With HSE06 + spin-orbit coupling, we obtain for the Zn<sub>x</sub>Cd<sub>1−x</sub>Te (x = 0.0625)/In<sub>x</sub>Al<sub>1−x</sub>Sb (x = 0.5) heterojunction on a (110) Zn<sub>0.0625</sub>Cd<sub>0.9375</sub>Te substrate a valence band discontinuity ΔE<sub>v</sub> (positive if higher in Zn<sub>0.0625</sub>Cd<sub>0.9375</sub>Te) of -0.632 eV, a computed band gap E<sub>g</sub> of Zn<sub>0.0625</sub>Cd<sub>0.9375</sub>Te of 1.29 eV and a computed band gap E<sub>g</sub> of In<sub>0.5</sub>Al<sub>0.5</sub>Sb of 0.601 eV.

With a dielectric-dependent hybrid + spin-orbit coupling, we obtain for the β-(In<sub>x</sub>Ga<sub>1−x</sub>)<sub>2</sub>O<sub>3</sub> (x = 0.125)/β-Ga<sub>2</sub>O<sub>3</sub> heterojunction on a (001) β-Al<sub>0.5</sub>In<sub>0.5</sub>GaO<sub>3</sub> substrate (remark: this method failed a lab check: barrier for holes) a valence band discontinuity ΔE<sub>v</sub> (positive if higher in β-In<sub>0.25</sub>Ga<sub>1.75</sub>O<sub>3</sub>) of -0.0552 eV.

Calculations on the SrSn<sub>x</sub>Ge<sub>1−x</sub>O<sub>3</sub> (x = 0.75)/PbTiO<sub>3</sub> heterojunction on a (001) K<sub>0.5</sub>Ag<sub>0.5</sub>Ta<sub>0.75</sub>Sb<sub>0.25</sub>O<sub>3</sub> substrate with a dielectric-dependent hybrid + spin-orbit coupling yield a valence band discontinuity ΔE<sub>v</sub> (positive if higher in SrSn<sub>0.75</sub>Ge<sub>0.25</sub>O<sub>3</sub>) of -1.55 eV, a computed band gap E<sub>g</sub> of SrSn<sub>0.75</sub>Ge<sub>0.25</sub>O<sub>3</sub> of 3.99 eV and a computed band gap E<sub>g</sub> of PbTiO<sub>3</sub> of 2.44 eV.

Calculations on the Ge/In<sub>x</sub>Ga<sub>1−x</sub>P (x = 0.375) heterojunction on a (110) GaAs substrate with HSE06 + spin-orbit coupling yield a valence band discontinuity ΔE<sub>v</sub> (positive if higher in Ge) of 0.975 eV, a computed band gap E<sub>g</sub> of Ge of 0.711 eV and a computed band gap E<sub>g</sub> of In<sub>0.375</sub>Ga<sub>0.625</sub>P of 1.93 eV.

With a dielectric-dependent hybrid + spin-orbit coupling, we obtain for β-In0.25Ga1.75O3/β-AlGaO3 on β-Al0.25Ga1.75O3(010) (remark: this method failed a lab check: barrier for holes) a valence band discontinuity ΔE<sub>v</sub> (positive if higher in β-In<sub>0.25</sub>Ga<sub>1.75</sub>O<sub>3</sub>) of -0.0290 eV.

Calculations on the In<sub>0.125</sub>Al<sub>0.5625</sub>Ga<sub>0.3125</sub>N/GaN heterojunction on a (0001) In<sub>0.1875</sub>Ga<sub>0.8125</sub>N substrate with HSE06 + spin-orbit coupling (remark: this method failed a lab check: barrier for holes) yield a valence band discontinuity ΔE<sub>v</sub> (positive if higher in In<sub>0.125</sub>Al<sub>0.5625</sub>Ga<sub>0.3125</sub>N) of -0.271 eV.

Calculations on the LaAl<sub>x</sub>Lu<sub>1−x</sub>O<sub>3</sub> (x = 0.75)/Sr<sub>0.5</sub>Pb<sub>0.5</sub>Sn<sub>0.75</sub>Ge<sub>0.25</sub>O<sub>3</sub> heterojunction on a (001) SrTiO<sub>3</sub> substrate with a dielectric-dependent hybrid + spin-orbit coupling yield a valence band discontinuity ΔE<sub>v</sub> (positive if higher in LaAl<sub>0.75</sub>Lu<sub>0.25</sub>O<sub>3</sub>) of -0.244 eV, a computed band gap E<sub>g</sub> of LaAl<sub>0.75</sub>Lu<sub>0.25</sub>O<sub>3</sub> of 6.04 eV and a computed band gap E<sub>g</sub> of Sr<sub>0.5</sub>Pb<sub>0.5</sub>Sn<sub>0.75</sub>Ge<sub>0.25</sub>O<sub>3</sub> of 2.94 eV.

With a dielectric-dependent hybrid + spin-orbit coupling, we obtain for SrSn0.25Ti0.75O3/SrTiO3 on SrTiO3(001) a valence band discontinuity ΔE<sub>v</sub> (positive if higher in SrSn<sub>0.25</sub>Ti<sub>0.75</sub>O<sub>3</sub>) of -0.297 eV, a computed band gap E<sub>g</sub> of SrSn<sub>0.25</sub>Ti<sub>0.75</sub>O<sub>3</sub> of 3.81 eV and a computed band gap E<sub>g</sub> of SrTiO<sub>3</sub> of 3.45 eV.

Calculations on β-Ga2O3/β-AlGaO3 on β-Al0.75Ga1.25O3(010) with a dielectric-dependent hybrid + spin-orbit coupling (remark: this method failed a lab check: barrier for holes) yield a valence band discontinuity ΔE<sub>v</sub> (positive if higher in β-Ga<sub>2</sub>O<sub>3</sub>) of 0.00637 eV.

With HSE06 + spin-orbit coupling, we obtain for the In<sub>0.25</sub>Ga<sub>0.75</sub>As<sub>0.3125</sub>Sb<sub>0.6875</sub>/InP heterojunction on a (001) InP substrate a valence band discontinuity ΔE<sub>v</sub> (positive if higher in In<sub>0.25</sub>Ga<sub>0.75</sub>As<sub>0.3125</sub>Sb<sub>0.6875</sub>) of 1.12 eV and a computed band gap E<sub>g</sub> of InP of 1.38 eV.

With HSE06 + spin-orbit coupling, we obtain for Ge/Zn0.1875Cd0.8125S on Ge(110) a valence band discontinuity ΔE<sub>v</sub> (positive if higher in Ge) of 1.89 eV, a computed band gap E<sub>g</sub> of Ge of 0.716 eV and a computed band gap E<sub>g</sub> of Zn<sub>0.1875</sub>Cd<sub>0.8125</sub>S of 2.23 eV.

Calculations on β-Al0.75Ga1.25O3/β-Al0.25Ga1.75O3 on β-Al0.75Ga1.25O3(001) with a dielectric-dependent hybrid + spin-orbit coupling (remark: this method failed a lab check: barrier for holes) yield a valence band discontinuity ΔE<sub>v</sub> (positive if higher in β-Al<sub>0.75</sub>Ga<sub>1.25</sub>O<sub>3</sub>) of -0.0584 eV.

Calculations on the Mg<sub>x</sub>Zn<sub>1−x</sub>O (x = 0.1875)/ZnO heterojunction on a (0001) Al<sub>0.25</sub>Ga<sub>0.75</sub>N substrate with HSE06 + spin-orbit coupling (remark: this method failed a lab check: barrier for holes) yield a valence band discontinuity ΔE<sub>v</sub> (positive if higher in Mg<sub>0.1875</sub>Zn<sub>0.8125</sub>O) of -0.142 eV.

With HSE06 + spin-orbit coupling, we obtain for Ge/Al0.25Ga0.75P0.6875Sb0.3125 on GaAs(110) a valence band discontinuity ΔE<sub>v</sub> (positive if higher in Ge) of 0.562 eV, a computed band gap E<sub>g</sub> of Ge of 0.711 eV and a computed band gap E<sub>g</sub> of Al<sub>0.25</sub>Ga<sub>0.75</sub>P<sub>0.6875</sub>Sb<sub>0.3125</sub> of 1.50 eV.

With a dielectric-dependent hybrid + spin-orbit coupling, we obtain for the β-(In<sub>x</sub>Ga<sub>1−x</sub>)<sub>2</sub>O<sub>3</sub> (x = 0.125)/β-Al<sub>0.25</sub>In<sub>0.5</sub>Ga<sub>1.25</sub>O<sub>3</sub> heterojunction on a (001) β-In<sub>0.25</sub>Ga<sub>1.75</sub>O<sub>3</sub> substrate (remark: this method failed a lab check: barrier for holes) a valence band discontinuity ΔE<sub>v</sub> (positive if higher in β-In<sub>0.25</sub>Ga<sub>1.75</sub>O<sub>3</sub>) of -0.137 eV.

Calculations on Cd0.4375Mg0.5625S/GaAs on Ge(110) with HSE06 + spin-orbit coupling yield a valence band discontinuity ΔE<sub>v</sub> (positive if higher in Cd<sub>0.4375</sub>Mg<sub>0.5625</sub>S) of -1.96 eV, a computed band gap E<sub>g</sub> of Cd<sub>0.4375</sub>Mg<sub>0.5625</sub>S of 3.26 eV and a computed band gap E<sub>g</sub> of GaAs of 1.31 eV.

Calculations on the Al<sub>x</sub>Ga<sub>1−x</sub>N (x = 0.25)/AlN heterojunction on a (0001) GaN substrate with HSE06 + spin-orbit coupling (remark: this method failed a lab check: barrier for holes) yield a valence band discontinuity ΔE<sub>v</sub> (positive if higher in Al<sub>0.25</sub>Ga<sub>0.75</sub>N) of 0.301 eV.

With a dielectric-dependent hybrid + spin-orbit coupling, we obtain for the β-(Al<sub>x</sub>Ga<sub>1−x</sub>)<sub>2</sub>O<sub>3</sub> (x = 0.125)/β-AlGaO<sub>3</sub> heterojunction on a (010) β-Ga<sub>2</sub>O<sub>3</sub> substrate (remark: this method failed a lab check: barrier for holes) a valence band discontinuity ΔE<sub>v</sub> (positive if higher in β-Al<sub>0.25</sub>Ga<sub>1.75</sub>O<sub>3</sub>) of 0.0517 eV.

With a dielectric-dependent hybrid + spin-orbit coupling, we obtain for the β-Ga<sub>2</sub>O<sub>3</sub>/β-(Al<sub>x</sub>Ga<sub>1−x</sub>)<sub>2</sub>O<sub>3</sub> (x = 0.625) heterojunction on a (010) β-AlGaO<sub>3</sub> substrate (remark: this method failed a lab check: barrier for holes) a valence band discontinuity ΔE<sub>v</sub> (positive if higher in β-Ga<sub>2</sub>O<sub>3</sub>) of 0.0816 eV.

With a dielectric-dependent hybrid + spin-orbit coupling, we obtain for NaNbO3/LaGa0.25Sc0.75O3 on SrTiO3(001) a valence band discontinuity ΔE<sub>v</sub> (positive if higher in NaNbO<sub>3</sub>) of -0.166 eV, a computed band gap E<sub>g</sub> of NaNbO<sub>3</sub> of 3.48 eV and a computed band gap E<sub>g</sub> of LaGa<sub>0.25</sub>Sc<sub>0.75</sub>O<sub>3</sub> of 6.41 eV.

With a dielectric-dependent hybrid + spin-orbit coupling, we obtain for the β-Ga<sub>2</sub>O<sub>3</sub>/β-Al<sub>0.5</sub>In<sub>0.25</sub>Ga<sub>1.25</sub>O<sub>3</sub> heterojunction on a (010) β-AlGaO<sub>3</sub> substrate (remark: this method failed a lab check: barrier for holes) a valence band discontinuity ΔE<sub>v</sub> (positive if higher in β-Ga<sub>2</sub>O<sub>3</sub>) of -0.176 eV.

With HSE06 + spin-orbit coupling, we obtain for the CdS<sub>1−x</sub>Se<sub>x</sub> (x = 0.5625)/In<sub>x</sub>Ga<sub>1−x</sub>Sb (x = 0.125) heterojunction on a (110) InAs substrate a valence band discontinuity ΔE<sub>v</sub> (positive if higher in CdS<sub>0.4375</sub>Se<sub>0.5625</sub>) of -1.71 eV, a computed band gap E<sub>g</sub> of CdS<sub>0.4375</sub>Se<sub>0.5625</sub> of 1.55 eV and a computed band gap E<sub>g</sub> of In<sub>0.125</sub>Ga<sub>0.875</sub>Sb of 0.487 eV.

Calculations on β-Al0.25In0.25Ga1.5O3/β-AlGaO3 on β-Ga2O3(−201) with a dielectric-dependent hybrid + spin-orbit coupling (remark: this method failed a lab check: barrier for holes) yield a valence band discontinuity ΔE<sub>v</sub> (positive if higher in β-Al<sub>0.25</sub>In<sub>0.25</sub>Ga<sub>1.5</sub>O<sub>3</sub>) of 0.303 eV.

Calculations on Si0.09375Ge0.90625/ZnS0.625Se0.1875Te0.1875 on GaAs(110) with HSE06 + spin-orbit coupling yield a valence band discontinuity ΔE<sub>v</sub> (positive if higher in Si<sub>0.09375</sub>Ge<sub>0.90625</sub>) of 1.48 eV, a computed band gap E<sub>g</sub> of Si<sub>0.09375</sub>Ge<sub>0.90625</sub> of 0.745 eV and a computed band gap E<sub>g</sub> of ZnS<sub>0.625</sub>Se<sub>0.1875</sub>Te<sub>0.1875</sub> of 2.25 eV.

With HSE06 + spin-orbit coupling, we obtain for the Si<sub>0.5</sub>Ge<sub>0.375</sub>Sn<sub>0.125</sub>/Si<sub>1−x</sub>Ge<sub>x</sub> (x = 0.96875) heterojunction on a (001) Ge substrate a valence band discontinuity ΔE<sub>v</sub> (positive if higher in Si<sub>0.5</sub>Ge<sub>0.375</sub>Sn<sub>0.125</sub>) of -0.233 eV, a computed band gap E<sub>g</sub> of Si<sub>0.5</sub>Ge<sub>0.375</sub>Sn<sub>0.125</sub> of 0.813 eV and a computed band gap E<sub>g</sub> of Si<sub>0.03125</sub>Ge<sub>0.96875</sub> of 0.733 eV.

Calculations on the Al<sub>x</sub>Ga<sub>1−x</sub>N (x = 0.6875)/Al<sub>x</sub>Ga<sub>1−x</sub>N (x = 0.5625) heterojunction on a (0001) AlN substrate with HSE06 + spin-orbit coupling (remark: this method failed a lab check: barrier for holes) yield a valence band discontinuity ΔE<sub>v</sub> (positive if higher in Al<sub>0.6875</sub>Ga<sub>0.3125</sub>N) of -0.0694 eV.

In experiments on the interface of Ge with CdS, the valence band offset is 1.75 eV (Ge's edge is the higher, amorphous Ge on cleaved CdS, photoemission). Calculations on the Ge/CdS heterojunction on a (110) Ge<sub>0.90625</sub>Sn<sub>0.09375</sub> substrate with HSE06 + spin-orbit coupling yield a valence band discontinuity ΔE<sub>v</sub> (positive if higher in Ge) of 1.88 eV, a computed band gap E<sub>g</sub> of Ge of 0.442 eV and a computed band gap E<sub>g</sub> of CdS of 2.07 eV.

In the lab, the interface of SrTiO3 with LaAlO3 shows a valence band offset of 0.15 eV (LaAlO3's edge is the higher). Calculations on the LaAlO<sub>3</sub>/SrTiO<sub>3</sub> heterojunction on a (001) NaTa<sub>0.75</sub>Nb<sub>0.25</sub>O<sub>3</sub> substrate with a dielectric-dependent hybrid + spin-orbit coupling yield a valence band discontinuity ΔE<sub>v</sub> (positive if higher in LaAlO<sub>3</sub>) of -0.166 eV, a computed band gap E<sub>g</sub> of LaAlO<sub>3</sub> of 5.39 eV and a computed band gap E<sub>g</sub> of SrTiO<sub>3</sub> of 3.49 eV.

With HSE06 + spin-orbit coupling, we obtain for Cd0.0625Zn0.9375O/ZnO on GaN(0001) (remark: this method failed a lab check: barrier for holes) a valence band discontinuity ΔE<sub>v</sub> (positive if higher in Cd<sub>0.0625</sub>Zn<sub>0.9375</sub>O) of 0.0235 eV.

Calculations on the Al<sub>x</sub>Ga<sub>1−x</sub>N (x = 0.125)/Al<sub>x</sub>Ga<sub>1−x</sub>N (x = 0.4375) heterojunction on a (0001) AlN substrate with HSE06 + spin-orbit coupling (remark: this method failed a lab check: barrier for holes) yield a valence band discontinuity ΔE<sub>v</sub> (positive if higher in Al<sub>0.125</sub>Ga<sub>0.875</sub>N) of 0.282 eV.

Calculations on the Al<sub>x</sub>Ga<sub>1−x</sub>N (x = 0.0625)/In<sub>0.1875</sub>Al<sub>0.5</sub>Ga<sub>0.3125</sub>N heterojunction on a (10−10) GaN substrate with HSE06 + spin-orbit coupling (remark: this method failed a lab check: barrier for holes) yield a valence band discontinuity ΔE<sub>v</sub> (positive if higher in Al<sub>0.0625</sub>Ga<sub>0.9375</sub>N) of 0.135 eV.

With HSE06 + spin-orbit coupling, we obtain for the GaN/Al<sub>x</sub>Ga<sub>1−x</sub>N (x = 0.5625) heterojunction on a (10−10) GaN substrate (remark: this method failed a lab check: barrier for holes) a valence band discontinuity ΔE<sub>v</sub> (positive if higher in GaN) of 0.341 eV.